DFT results

Calculations on the neutral point defect V_O in HNiOF (R3m) (simulation box of 28 atoms) with PBEsol+DMFT yield a largest local d moment surviving at long times in the paramagnet of 1.906 Bohr magnetons and a maximum instantaneous local moment of a d shell of 1.930 Bohr magnetons.
With PBEsol+DMFT, we obtain for RhCuSe4 (P2/m) a largest local d moment surviving at long times in the paramagnet of 0.008 Bohr magnetons and a maximum instantaneous local moment of a d shell of 1.198 Bohr magnetons.